First-principles data

According to HSE06 on r2SCAN geometries, a Ga atom (bonded to 4 O; 3.24 Å from the defect) at interstitial H (charge -1; as H on metal; nearest metals Ga at 1.5 Å, Ga at 2.7 Å, Ga at 2.8 Å, Ga at 3.2 Å and Zn at 3.4 Å) in amorphous Ga-Zn oxide (Ga:Zn = 5:1) (remark: such values missed their lab check; a learned potential made the glass; usually not the lowest form at this charge) has a ⁷¹Ga QCC (C_Q) of -16.2 MHz.
According to LAK on r2SCAN geometries, a Ga atom (bonded to 4 O at 1.81 to 1.84 Å) in amorphous In-Ga oxide (In:Ga = 1:2) (defect-free, quenched sample 8) (remark: such values missed their lab check; a learned potential made the glass) has a ⁷¹Ga QCC (C_Q) of -10.0 MHz.
According to r2SCAN with semicore states, a Ga atom (bonded to 5 O at 1.87 to 2.09 Å) (the higher in coupling of 2 such) in non-crystalline Ga2O3 (melt-quench model no. 6, without defects) (remark: such values missed their lab check; a learned potential made the glass) has a ⁷¹Ga QCC (C_Q) of 23.9 MHz.
According to LAK on r2SCAN geometries, a Ga atom (bonded to 5 O at 1.82 to 1.96 Å) in amorphous In-Ga-O with In:Ga = 1:5 (melt-quench model no. 5, without defects) (remark: such values missed their lab check; a learned potential made the glass) has a ⁷¹Ga QCC (C_Q) of 17.1 MHz.
At the LAK on r2SCAN geometries level, a Ga atom (bonded to 4 O; 3.90 Å from the defect) at an O vacancy holding one H (charge +1; as H on metal; the missing O was bonded to 1 In, 1 Ga and 1 Zn; nearest metals In at 1.7 Å, Zn at 2.1 Å, Ga at 2.4 Å, In at 3.2 Å and In at 3.4 Å) in amorphous phase of In-Ga-Zn-O with 2:3:1 cation stoichiometry (remark: such values missed their lab check; a learned potential made the glass; includes a lasting rearrangement of the glass) shows a ⁷¹Ga QCC (C_Q) of 20.3 MHz.